When tetragonal Bi₂Sr₂Ba₂S [I4/mmm] is calculated with DFT-LDA, the theoretical band gap E_g is 0.42 eV.